DFT results

Q: What does PW6B95-D3(BJ)//ωB97X-D3(BJ) give for the gas-phase ligand exchange TaH2I3 + SiH4 → TaH3I2 + SiH3I (remark: not checked against measurements; the saddle lies below the separated products)?
A: The enthalpy of activation at 298 K (singlet pathway, from separated reactants) is 67.9 kJ/mol.